According to HSE06 on r2SCAN+rVV10 geometries, h-BN-like AlN with 25% Dy substitution on the cation sublattice, layers constrained to be planar (fully relaxed, single Al36Dy12N48 SQS) (remark: not checked against measurements; 4f levels left out) has a highest filled level relative to the wurtzite phase's (aligned at the anions) of 1.10 eV and a lowest empty level relative to the wurtzite phase's (aligned at the anions) of -0.41 eV.

According to HSE06, a nickel-on-tin substitution (Ni_Sn) in rutile SnO2 (charge +1, spin 1/2, about C2v symmetry, nucleus: Sn with 6 O at 2.05 to 2.11 Å, 4.13 Å from the atom with the most spin, mean of 4 alike) has a net spin on the atom (in its Voronoi cell) of 0.000 electrons.

According to TASK, interstitial H near the Ge(001)/Al2O3 interface (0.7 Å into the amorphous Al2O3 from interface 1, the upper (001) face of Ge against Al2O3, bonded to 1 O at charge +1, bonded to 1 O at charge -1) (remark: one site in one model; shallow levels aren't counted; includes a wider rearrangement of the stack; the H stays a proton, with its electrons on the stack's own atoms; its depth differs with its charge) has a stable charge with the Fermi level at the VBM of Ge of 1 e and a stable charge with the Fermi level at the CBM of Ge of -1 e.

According to rev-vdW-DF2 with spin-orbit coupling, a 6-layer stack of BN in Ab Bc Ca Bc Ab Bc stacking (sites lettered from the bottom, anions in capitals) (remark: not checked against measurements) has a share of the conduction band minimum on layer 5 from the bottom of 8 % and a share of the conduction band minimum on layer 6 from the bottom of 1 %.